Computed values

Task: estimate the MACE-MPA-0 (machine-learned potential) result for B20 PdAl ([110], [001] shear strain component = +2.25%).
Answer: energy relative to the unstrained cell 1.419 meV/atom and shear stress 1.380 GPa